At the r²SCAN+rVV10 level, the etch step (*N)SiF3 + HF(g) + HF(g) → *NH + HF(g) + SiF4(g) (HF breaking the last Si-N back bond, with a second HF as the proton's relay; once the site has reacted with 2 HF) on β-Si<sub>3</sub>N<sub>4</sub>(0001) (F: 6.0 nm⁻², NH: 6.0 nm⁻²) (computational cell spanning 1.50 nm² in the surface plane) shows a dipole moment change Δμ<sub>z</sub> per cell (z pointing out of the surface, after minus before the step, any volatile product removed) of 0.25 e Å.